{"compound": "HfB", "space_group": "Cmcm", "method": "r²SCAN", "V/N [A^3/atom]": 12.9}
{"compound": "KNa2Ag2Cl5", "space_group": "Immm, orthorhombic", "method": "r²SCAN", "theoretical density [g/cm3]": 3.41, "atomisation energy per atom [eV per atom]": 3.04}
{"compound": "K2Pb2Si2O7", "space_group": "P-3m1, trigonal", "method": "HSE06, on the structure from r2SCAN, of the electrons alone, at long wavelengths", "n_HSE06": 1.809, "birefringence Δn calculated with HSE06": 0.164, "measured": "K2Pb2Si2O7 (hexagonal): refractive index = 1.72 (at 589 nm, along c)"}
{"compound": "Ca2Al2O5", "space_group": "Ima2", "method": "r²SCAN", "theoretical density [g/cm3]": 3.50, "energy above the lowest-energy combination of other phases [meV atom⁻¹]": -2, "atomisation energy per atom [eV per atom]": 6.15, "measured": "density = 3480 kg/m³, or 3.48 g/cm³ (orthorhombic, prepared at 2500 MPa, X-ray density)"}
{"compound": "ZrCuSiP", "space_group": "P4/nmm", "method": "phonons alone in r2SCAN, at 300 K", "electron mean free path λ at 300 K (r2SCAN) [nm]": 21.5}
{"compound": "Nb2Mo2O11", "space_group": "C2/m, monoclinic", "method": "r2SCAN+D4", "net spin moment [μB/atom]": 0.00}
{"compound": "KIO2F2 (potassium difluoroiodate)", "space_group": "P-421m, tetragonal", "method": "HSE06", "calculated energy gap [eV]": 5.79}
{"compound": "BiMnTe2I", "space_group": "P3m1, trigonal", "method": "r2SCAN+rVV10", "net spin moment [μB/atom]": 0.00}
{"compound": "A15 trimolybdenum silicide", "method": "r²SCAN", "net spin moment [μB/atom]": 0.00}
{"compound": "RbBr3", "space_group": "Pnma", "method": "r2SCAN+rVV10", "net spin moment [μB/atom]": 0.00}
{"compound": "SrPd9SbP4", "space_group": "P63mc, hexagonal", "method": "r²SCAN", "net spin moment [μB/atom]": 0.00}
{"compound": "CaScS2", "space_group": "R-3m, rhombohedral", "method": "r2SCAN, for the best-conducting or the mean polarisation", "lowest plasmon energy for the most conductive or the average polarisation [eV]": 2.04}